DFT results

Compound & Space group & Theory & Bulk modulus [GPa] \\
\hline
praseodymium indium germanide Pr2InGe2 & P4/mbm, #127 & r2SCAN & 66 \\
Bi5In2O12 & C2/m & r2SCAN & 114 \\